At the r2SCAN-D4//ωB97X-D3(BJ) level, O-atom loss on electron ionization of gaseous CoOCl (products: CoCl⁺ + O + 2 e⁻) (remark: not checked against measurements) shows a reaction threshold energy from thermochemistry at 0 K of 13.49 eV. According to PBE0-D3(BJ), gaseous YCp3(NH2Me) has a magnitude of the dipole moment of 3.97 D, a HOMO level of -5.34 eV, a calculated HOMO/LUMO gap, ΔEH-L of 4.75 eV, a ZPE of 838.0 kJ mol⁻¹, a standard entropy S° at 298 K of 572 J/(mol K) and a harmonic wavenumber of the most intense infrared absorption of 790 cm-1. At the DFT (PBEsol) level, interstitial C diffusion in θ-tantalum nitride (path: the lowest for long-range travel) (remark: a doubtful electronic state; not checked against measurements) shows a migration energy barrier of 2.71 eV. According to HSE06 on r2SCAN geometries, an H atom (of a hydroxyl; nearest O at 0.984 and 1.81 Å; its O has Zn at 1.93 Å (which has 4 O), Zn at 2.05 Å (5 O), Zn at 2.06 Å (4 O)) at interstitial H (charge +1; as a hydroxyl; nearest metals Zn at 2.3 Å, Zn at 2.6 Å, Zn at 2.6 Å, In at 2.7 Å and In at 2.8 Å) in amorphous mixed oxide of indium, gallium and zinc in the atomic proportions 1:1:2 (remark: such values missed their lab check, which had only other elements; a learned potential made the glass) has a NQCC C_Q for ²H of 0.234 MHz and an asymmetry parameter of the nuclear quadrupole interaction of 0.01. At the rev-vdW-DF2 level, CH3C(CH2)OH on the Al/Co-terminated (110) surface of CoAl (remark: this method missed its lab check on binding energies) shows a ΔG_ads (harmonic approximation, 200 °C, 10 Pa) of -0.20 eV, a ΔG_ads (harmonic approximation, 300 °C, 10 Pa) of 0.09 eV and a ΔG_ads (harmonic approximation, 400 °C, 10 Pa) of 0.38 eV. At the HSE06 on r2SCAN geometries level, an O atom (bonded to 2 In and 1 Ga; 3.88 Å from the defect) at an O vacancy (charge 0; the missing O was bonded to 1 In, 1 Ga and 2 Zn; nearest metals Ga at 1.6 Å, In at 1.7 Å, Zn at 2.4 Å, Zn at 2.5 Å and Zn at 3.5 Å) in amorphous mixed oxide of indium, gallium and zinc in the atomic proportions 4:1:1 (remark: such values missed their lab check; a learned potential made the glass) shows an electric quadrupole coupling constant C_Q of the O-17 nucleus of 5.21 MHz. According to r2SCAN meta-GGA, Lu-substituted wurtzite AlN (16.7% cation-site substitution) (zero stress, one Al40Lu8N48 special quasirandom structure (SQS), single-domain) (remark: the same calculation in r2SCAN+rVV10 missed its lab check) has a piezoelectric strain constant d33 of 9.3 pm/V, a piezoelectric strain constant d31 of -3.8 pm/V, a piezoelectric strain constant d15 of -2.9 pm/V and a film piezoelectric modulus d33,f under substrate clamping, along c of 6.17 pm/V. At the rev-vdW-DF2//r2SCAN+rVV10 level, the reaction WCl5 → WCl4* + Cl* at a full inhibitor layer of acetic acid (bound by AcOH → C2H3O2* + ½ H2; 7.4 per nm²), less one molecule per cell, on clean (110) surface of tungsten (in-plane cell area 1.48 nm²) (remark: not checked against measurements; the adsorbed precursor is ionized, so this holds only at about one per cell; the inhibitors move aside, over an unknown barrier) shows an activation barrier from the adsorbed state of 2.06 eV.